DFT results

Q: What does DFT (r2SCAN) give for a (100)-oriented Mg3MnO4 surface (No. 139) (6.4 Å thick layer) (remark: not the ground state)?
A: The surface energy per unit area is 0.95 J m-2.

Q: What does DFT (r2SCAN) give for a (001)-oriented Ti2NbSn surface (No. 63) (9.4 Å thick layer)?
A: The surface energy per unit area is 1.84 J m-2.

Q: What does DFT (LDA) give for a (11-20)-oriented YHfP2 surface (No. 166) (3.8 Å thick layer) (remark: doubtful: it includes the strain energy of another functional's geometry)?
A: The surface energy per unit area is 1.59 J m-2.

Task: estimate the r²SCAN+rVV10 result for a (001)-oriented HfNi4P2 surface (No. 136) (3.5 Å thick layer).
Answer: surface energy per unit area 2.32 J m-2

Q: What does DFT-PBEsol give for the (10-10) surface of ScTiIr (P-62m) (15.0 Å film)?
A: The surface energy per unit area is 2.16 J m-2.

Task: estimate the DFT (r2SCAN) result for the (010) surface of Ti5V3C2N2 (Cm) (10.2 Å film).
Answer: surface energy per unit area 2.44 J m-2

Q: What does SevenNet-l3i5 (machine-learned potential) give for a (010)-oriented LaCu2F6 surface (No. 12) (8.1 Å thick layer)?
A: The surface energy per unit area is 0.34 J m-2.

Q: What does PET-MAD-S 1.6 (machine-learned potential) give for a (100)-oriented Ir2Si surface (No. 62) (10.5 Å thick layer)?
A: The surface energy per unit area is 2.51 J m-2.